Simulation summary

With r²SCAN, we obtain for NaCa2RhO4 (Cmmm) an effective hole mass parallel to b of 1.7 m₀, a mh* along c of 1.8 m₀ and a hole mass along the a-axis of 3.5 m₀. Calculations on CsHoZnSe3 (Cmcm) with r2SCAN+rVV10 yield a hole mass along the a-axis of 0.26 m₀, a mh* along c of 2.0 m₀ and an effective hole mass parallel to b of 4.5 m₀. Calculations on ZrBa2S4 (I4/mmm, tetragonal) with r2SCAN+rVV10 yield an effective hole mass parallel to the ab plane of 1.7 m₀ and a mh* along c of 0.56 m₀. With r2SCAN+U, we obtain for UAgLi2Br8 (P-1, triclinic) a hole effective mass at 20° from the normal to the ab plane of 1.6 m₀. Calculations on HgK2Rb2P2 (R-3m, rhombohedral) with r2SCAN+rVV10 yield an effective hole mass parallel to the ab plane of 2.4 m₀ and a mh* along c of 2.7 m₀. Calculations on NaInGeTe4 (I-4) with r2SCAN+rVV10 yield an effective hole mass parallel to the ab plane of 1.1 m₀ and a mh* along c of 1.3 m₀. With r2SCAN+rVV10, we obtain for C2H4N4S (P21/c, monoclinic) a hole effective mass at 10° from the normal to the ab plane of 4.2 m₀, an effective hole mass parallel to b of 4.3 m₀ and an effective mass of holes at 10° to the a-axis of 10 m₀. Calculations on AsP3 (Pm) with r2SCAN+rVV10 yield an effective mass of holes at 8° to the bc-plane normal of 0.18 m₀, a m* of holes at 8° from the c-axis of 1.1 m₀ and an effective hole mass parallel to b of 1.4 m₀. With r2SCAN+rVV10, we obtain for InCd2Cs3Br8 (P-3m1, trigonal) an effective hole mass parallel to the ab plane of 1.1 m₀ and a mh* along c of 5.9 m₀. Calculations on Ho2Cu2O5 (Pna21) with r²SCAN yield a mh* along c of 10 m₀, a hole mass along the a-axis of 11 m₀ and an effective hole mass parallel to b of 18 m₀. With r2SCAN+rVV10, we obtain for InSbSeS2 (P21/m, monoclinic) a m*h (5° off [101]) of 0.26 m₀, an effective hole mass parallel to b of 0.68 m₀ and a m*h (18° off [10−1]) of 2.9 m₀. Calculations on Ti2At3Cl3 (P-62m, hexagonal) with r2SCAN+rVV10 yield an effective hole mass parallel to the ab plane of 6.5 m₀ and a mh* along c of 0.61 m₀. Calculations on La2NaSbO6 (R-3, rhombohedral) with r²SCAN yield an effective hole mass parallel to the ab plane of 1.7 m₀ and a mh* along c of 2.3 m₀. Calculations on NpCaTl2S4 (P2/m, monoclinic) with r2SCAN+rVV10 yield a hole effective mass at 9° from the normal to the ab plane of 0.35 m₀, an effective hole mass parallel to b of 0.75 m₀ and an effective mass of holes at 9° to the a-axis of 1.1 m₀. With r2SCAN+rVV10, we obtain for C6H16F2N2O6SU (P-1, triclinic) an effective mass of holes at 5° to the a-axis of 16 m₀. With r²SCAN, we obtain for Am2(CO3)2(C2O4)·2H2O (Amm2, orthorhombic) an effective hole mass parallel to b of 11 m₀, a hole mass along the a-axis of 14 m₀ and a mh* along c of 27 m₀.